First-principles data

When an antiparallel bilayer of CdI2-type ZnBr2 on GaSe midway between AbbA BaC and AbbA CbA stacking (stacking order: bottom → top, anions: uppercase, in-plane lattices: strained to match) is calculated with HSE06-D3(BJ) on r2SCAN+rVV10 geometries (remark: not checked against measurements; sensitive to the layer spacing, which this method didn't relax), the energy with respect to the AbbA BaC stacking configuration is 14.83 meV per unit cell.